{"compound": "YPd2In7", "space_group": "I4/mmm", "method": "DFT (r2SCAN)", "Re ε_r at 633 nm wavelength": -12, "imaginary part of the dielectric function at 633 nm": 26}
{"compound": "Cs2Se3S2", "space_group": "C2/m", "method": "r2SCAN+rVV10", "Re ε_r at 633 nm wavelength": 7.3, "imaginary part of the dielectric function at 633 nm": 3.2}